IrSbS [Pbca, no. 61] was studied in r2SCAN, where its iridium 5d occupation number per atom equals 8.0, its centre of gravity of the occupied Ir 5d states with respect to the top of the valence band equals -2.60 eV, its antimony 5s occupation number per atom equals 1.6, its centre of gravity of the occupied Sb 5s states with respect to the top of the valence band equals -9.30 eV, its antimony 5p occupation number per atom equals 3.0 and its centre of gravity of the occupied Sb 5p states with respect to the top of the valence band equals -3.54 eV.

lanthanum rhodium silicide (LaRh2Si2) [I4/mmm, no. 139] was studied in r2SCAN, where its lanthanum 5d occupation number per atom equals 2.2, its E_F-referenced center of mass of the occupied La 5d partial DOS equals -2.96 eV, its lanthanum 4f occupation number per atom equals 0.2, its E_F-referenced center of mass of the occupied La 4f partial DOS equals -2.33 eV, its rhodium 4d occupation number per atom equals 8.3 and its E_F-referenced center of mass of the occupied Rh 4d partial DOS equals -3.44 eV.

palladium tin antimonide (Pd8SnSb2) [Cm, no. 8] was studied in r2SCAN, where its palladium 4d occupation number per atom equals 9.4, its E_F-referenced center of mass of the occupied Pd 4d partial DOS equals -2.94 eV, its tin 5s occupation number per atom equals 1.4, its E_F-referenced center of mass of the occupied Sn 5s partial DOS equals -8.08 eV, its tin 5p occupation number per atom equals 2.5 and its E_F-referenced center of mass of the occupied Sn 5p partial DOS equals -3.88 eV.

C16H8F6O6S2 [P-1, no. 2] was studied in r²SCAN+rVV10, where its carbon 2p occupation number per atom equals 2.5, its centre of gravity of the occupied C 2p states with respect to the top of the valence band equals -5.48 eV, its hydrogen 1s occupation number per atom equals 0.7, its centre of gravity of the occupied H 1s states with respect to the top of the valence band equals -6.23 eV, its oxygen 2p occupation number per atom equals 4.5 and its centre of gravity of the occupied O 2p states with respect to the top of the valence band equals -5.40 eV.

Within r2SCAN, chromium phosphide (CrP) [P6_3/mmc, no. 194] is found to have a chromium 3d occupation number per atom of 5.0, an E_F-referenced center of mass of the occupied Cr 3d partial DOS of -2.80 eV, a phosphorus 3p occupation number per atom of 3.8 and an E_F-referenced center of mass of the occupied P 3p partial DOS of -3.97 eV.

Within r2SCAN, the Y-Ni-Pt-In compound Y3NiPt2In3 [P-62m, no. 189] is found to have an yttrium 4d occupation number per atom of 2.1, an E_F-referenced center of mass of the occupied Y 4d partial DOS of -2.57 eV, a nickel 3d occupation number per atom of 8.9, an E_F-referenced center of mass of the occupied Ni 3d partial DOS of -1.59 eV, a platinum 5d occupation number per atom of 9.0 and an E_F-referenced center of mass of the occupied Pt 5d partial DOS of -3.43 eV.

La3Ir2PtZn3 [P-62m] was studied in r2SCAN, where its platinum 5d occupation number per atom equals 9.2, its E_F-referenced center of mass of the occupied Pt 5d partial DOS equals -3.33 eV, its zinc 3d occupation number per atom equals 10 and its E_F-referenced center of mass of the occupied Zn 3d partial DOS equals -7.26 eV.

the Ca-Pt-Ag compound Ca2PtAg [Fm-3m, no. 225] was studied in r2SCAN, where its platinum 5d occupation number per atom equals 9.5, its E_F-referenced center of mass of the occupied Pt 5d partial DOS equals -2.87 eV, its silver 4d occupation number per atom equals 9.9 and its E_F-referenced center of mass of the occupied Ag 4d partial DOS equals -5.34 eV.

La6Sb3As2P [C2/m, no. 12] was studied in r²SCAN+rVV10, where its lanthanum 5d occupation number per atom equals 1.9, its lanthanum 4f occupation number per atom equals 0.2, its E_F-referenced center of mass of the occupied La 4f partial DOS equals -1.21 eV, its antimony 5s occupation number per atom equals 1.5, its E_F-referenced center of mass of the occupied Sb 5s partial DOS equals -8.30 eV and its antimony 5p occupation number per atom equals 3.8.

Within r2SCAN, strontium rhodium carbide (SrRhC2) [P4_1, no. 76] is found to have a rhodium 4d occupation number per atom of 8.2, an E_F-referenced center of mass of the occupied Rh 4d partial DOS of -2.39 eV, a carbon 2p occupation number per atom of 3.3 and an E_F-referenced center of mass of the occupied C 2p partial DOS of -4.66 eV.

lithium nickel uranium sulfide (LiNiUS3) [P2_1/m, no. 11] was studied in r2SCAN, where its nickel 3d occupation number per atom equals 8.7, its E_F-referenced center of mass of the occupied Ni 3d partial DOS equals -2.01 eV, its uranium 6d occupation number per atom equals 2.4, its uranium 5f occupation number per atom equals 2.9, its E_F-referenced center of mass of the occupied U 5f partial DOS equals -0.93 eV and its sulfur 3p occupation number per atom equals 4.6.

Within r²SCAN+rVV10, Y4IrTeSe2 [P2/m, no. 10] is found to have an yttrium 4d occupation number per atom of 2.0, an E_F-referenced center of mass of the occupied Y 4d partial DOS of -3.16 eV, an iridium 5d occupation number per atom of 8.1, an E_F-referenced center of mass of the occupied Ir 5d partial DOS of -2.63 eV, a tellurium 5s occupation number per atom of 1.6 and an E_F-referenced center of mass of the occupied Te 5s partial DOS of -12.62 eV.